Calculated properties

1. Langmuir–Hinshelwood step cyclo[C(O)CCHCHCHCHCHCH](a) + O(a) → cyclo[C(O)CCCHCHCHCHCH](a) + OH(a) over Cu(111): RPBE//rev-vdW-DF2 E_TS − E_IS, with the reactants adsorbed separately as the initial state 1.16 eV
2. TaI3(ads) on Al3Ta(110) with Al termination: optB88-vdW//rev-vdW-DF2 (remark: the same calculation in rev-vdW-DF2 missed its lab check on binding energies) harmonic ΔG_ads at 200 °C, 10 Pa -3.13 eV, harmonic ΔG_ads at 300 °C, 10 Pa -2.84 eV, harmonic ΔG_ads at 400 °C, 10 Pa -2.55 eV